[PBEsol] Fe3Sn (space group P63/mmc): lattice constant a = 5.353 Å, lattice constant c = 4.253 Å; vs measured: a = 5.46 Å (Ni3Sn type, high-temperature phase)
[PBE+D3(BJ)] β-GaSe (space group P63/mmc), sheet, 2 layers: electron affinity = 3.95 eV; vs measured: GaSe (phase not stated): electron affinity = 3.35 eV
[vdW-DF-C09] Li2TaNbO6 (space group R-3, rhombohedral), substitutional molybdenum impurity at the tantalum site, substitution level 1/4 (remark: doubtful: it includes the strain energy of another functional's geometry): substitution energy = 3.72 eV
[HSE06] calcium fluoride (CaF2), slab cut parallel to the (111) plane, roughly 9 Å in thickness, outermost F sites occupied by Br: calculated smallest direct gap = 5.432 eV
[LDA] Y2Sc3N5 (space group R-3m, rhombohedral), neutral scandium vacancy (site 1 of 2), 30-atom simulation cell, with respect to the elemental phases: formation energy = 10.30 eV
[PBEsol] BaScAlB2O7 (space group R3, rhombohedral): shear modulus (Hill average) = 21.58 GPa, Young's modulus (Hill average) = 59.49 GPa, highest zone-centre vibration of the computed cell = 1270 cm⁻¹, energy of mixing from BaAl2B2O7 and BaSc2B2O7 in the R32 structure = 3.862 meV/atom, Poisson's ratio (Hill average) = 0.378, longitudinal speed of sound in a polycrystal = 6.100 km/s
[LDA] (001)-oriented TiAl4 surface (space group Immm, orthorhombic), film thickness 7.0 Å (remark: doubtful: it includes the strain energy of another functional's geometry): surface energy = 1.54 J/m²
[r²SCAN] Mg5Zn2Se7 (space group Immm, orthorhombic): electron effective mass = 0.40 electron masses
[PBEsol] A15 trimolybdenum silicide: density of states within about 0.4 eV of the Fermi level = 0.449 states/eV per atom
[PBEsol] silicon dioxide (SiO2) (space group Pna2_1, orthorhombic), (010) facet, film thickness 7.1 Å: surface energy = 2.02 J/m²; vs measured: SiO2 (amorphous): mean surface energy = 0.27 J/m² (surface enthalpy)
[PBEsol] Al3In3S7 (space group Pm, monoclinic): density of states within about 0.4 eV of the Fermi level = 0.143 states/eV per atom
[PET-OMAD-S (machine-learned potential)] ScTlSe2 (space group R-3m, rhombohedral): volume = 25.0 Å³ per atom
[PBEsol] NbO2 (space group C2/m), (001) surface, 12.6 Å film: calculated band gap = 0.00 eV; vs measured: bulk NbO2 (I41/a): band gap = 0.88 eV
[PBEsol] (11-20)-oriented Al2CTe surface (space group R3m, rhombohedral), film thickness 9.0 Å: electron affinity = 4.03 eV
[PBE+D3(BJ)] (11-20)-oriented TlGaPAs surface (space group R3m, rhombohedral), film thickness 6.2 Å: ionization energy = 5.03 eV
[PET-MAD-S 1.6 (machine-learned potential)] (001)-oriented IrCoGeSi surface (space group P2_1, monoclinic), film thickness 9.6 Å: surface energy = 1.36 J/m²